DFT results

* hexagonal gallium(III) nitride, Be incorporated on the Ga sublattice (BeGa): hybrid DFT (HSE06) (-/0) level relative to the valence band maximum 0.41 eV, (-/0) level's depth below the conduction band minimum 2.79 eV; vs experiment: GaN (P63mc): defect level above the valence band = 0.25 eV (for Be, acceptor); GaN (wurtzite, P63mc): defect level above the valence band = 200 meV (for Be, acceptor, approximate, photoluminescence)